compound & case & theory & remark & result \\
\hline
alpha-Al$_2$O$_3$ & C-C pair (C$_\text{O}$–C$_\text{O}$), lowest-energy configuration for each charge state & HSE06 & the supercell may bias an open shell's anisotropy; not checked against measurements & change in formation energy at a hydrostatic volume change of -1.5% (charge +1, Fermi level at the valence band top) 240 meV; change in formation energy at a hydrostatic volume change of +1.5% (charge +1, Fermi level at the valence band top) -242 meV; change in formation energy at -2% biaxial strain in the (001) plane (charge +1, Fermi level at the valence band top) 576 meV; change in formation energy at -1% strain under uniaxial stress along [100] in the most favourable orientation (charge +1, Fermi level at the valence band top) 91 meV; change in formation energy at +1% strain under uniaxial stress along [100] in the most favourable orientation (charge +1, Fermi level at the valence band top) -76 meV \\
m-ZrO$_2$ & Ge-Cl pair (Ge$_\text{Zr}$–Cl$_\text{O}$), lowest-energy configuration for each charge state & HSE06 & not checked against measurements & change in formation energy at a hydrostatic volume change of -1.5% (charge -1, Fermi level at the valence band top) 200 meV; change in formation energy at a hydrostatic volume change of +1.5% (charge -1, Fermi level at the valence band top) -229 meV; change in formation energy at +2% biaxial strain in the (001) plane (charge -1, Fermi level at the valence band top) -557 meV; change in formation energy at -1% strain under uniaxial stress along [100] (charge -1, Fermi level at the valence band top) 55 meV; change in formation energy at +1% strain under uniaxial stress along [100] (charge -1, Fermi level at the valence band top) -71 meV \\